Formula, Case, Theory, Remark, Segregation energy from a substitutional site in bulk MoSi2 (negative if bound) [eV]
Ag on the Si site at the (112)[1-10] symmetric tilt grain boundary in C11b MoSi2, "most compressed Si substitutional site, solute coverage 1/0.82 nm⁻²", r²SCAN, not checked against measurements, -0.04